Calculated properties

| compound | symmetry | case | method | remark | result |
|---|---|---|---|---|---|
| BaPtSi3 | I4mm | - | optB88-vdW | - | density of states within about 0.2 eV of the Fermi level 0.335 states/eV per atom |
| Nb4Ru | R-3m | - | DFT-LDA | - | volume 16.1 Å³/atom |
| CuHfP2 | P4/nmm | - | GGA-PBEsol | - | shear modulus (Hill average) 72.78 GPa; Young's modulus (Hill average) 188.5 GPa; elastic constant C11 249.4 GPa; elastic constant C12 108.9 GPa; elastic constant C13 108.6 GPa; elastic constant C33 229.0 GPa |
| Be2Mg2STe3 | P-4m2 | - | r²SCAN | doubtful | hole mass (harmonic mean over directions) 0.455 m_e |
| Pb4CdSTe4 | R-3m | under biaxial strain of -1.6% in the (0001) plane | HSE | - | strain normal to the (0001) plane 1.659 % |
| MgTi5 | P-6m2 | - | HSE | - | density of states within about 0.2 eV of the Fermi level 0.514 states/eV per atom |
| Ir2CuAgAl4 | C222 | - | r²SCAN | - | volume 13.9 Å³/atom |
| CsRbPdH4 | P-4n2 | - | r²SCAN | - | static dielectric constant 5.9 |